Within HSE06, a V(Hf) center in O₆₆.₆₇Hf₃₃.₃₃ glass (remark: this method failed its lab check; a learned potential made the glass) is found to have a standard deviation of the thermodynamic transition level ε(-2/-3) with respect to the VBM, over sites of 0.24 eV, a standard deviation of the thermodynamic transition level ε(-3/-4) with respect to the VBM, over sites of 0.11 eV and a standard deviation of the thermodynamic transition level ε(-2/-4) with respect to the VBM, over sites of 0.16 eV.

An Au(Si) center in N₅₇.₁₄Si₄₂.₈₆ glass was studied in HSE06 (remark: this method failed its lab check in oxides; a learned potential made the glass), where its standard deviation of the thermodynamic transition level ε(0/-1) with respect to the VBM, over sites equals 0.34 eV, its standard deviation of the thermodynamic transition level ε(-1/-2) with respect to the VBM, over sites equals 0.56 eV, its standard deviation of the thermodynamic transition level ε(-2/-3) with respect to the VBM, over sites equals 0.43 eV and its standard deviation of the thermodynamic transition level ε(-1/-3) with respect to the VBM, over sites equals 0.41 eV.

Within HSE06, an Auᵢ center in Si₄₀N₄₀O₂₀ glass (remark: this method failed its lab check in oxides; a learned potential made the glass; often metastable; the carrier often lies away from the defect) is found to have a standard deviation of the thermodynamic transition level ε(+2/+1) with respect to the VBM, over sites of 0.46 eV.

A La(Ta) center in O₇₁.₄₃Ta₂₈.₅₇ glass was studied in HSE06 (remark: this method failed its lab check; a learned potential made the glass), where its standard deviation of the thermodynamic transition level ε(0/-1) with respect to the VBM, over sites equals 0.40 eV, its standard deviation of the thermodynamic transition level ε(-1/-2) with respect to the VBM, over sites equals 0.22 eV and its standard deviation of the thermodynamic transition level ε(0/-2) with respect to the VBM, over sites equals 0.30 eV.